CaCuInS3 in Cmcm by BEEF-vdW => volume 20.5 Å³/atom